We ran DFT-LDA on a two-dimensional crystal of GeSb2Te4 (two layers, parallel, Te over Te) (remark: doubtful) and found that its electron work function is 4.22 eV.
When a two-dimensional crystal of TaS2 is calculated with r²SCAN, the electron work function is 5.11 eV.
When a two-dimensional crystal of VS2 (two layers, turned 180°, S over a hollow) is calculated with rSCAN, the electron work function is 6.02 eV.
We ran DFT-LDA on a sheet of GeSe2 (two layers, parallel, Se over a deeper Se) and found that its electron work function is 5.79 eV.
When a two-dimensional crystal of CuAl2S4 is calculated with PBE+D3 (remark: doubtful), the electron work function is 6.58 eV.
When a two-dimensional crystal of Al2PbGeI2 (two layers, parallel, I over Al) is calculated with DFT-LDA (remark: doubtful), the electron work function is 3.96 eV.
When a two-dimensional crystal of CoI2 (two layers, parallel, I over a deeper I) is calculated with DFT-LDA, the electron work function is 4.76 eV.
When a two-dimensional crystal of TiSe2 (two layers, parallel, Se over a deeper Se) is calculated with PBE+D3(BJ), the electron work function is 5.35 eV.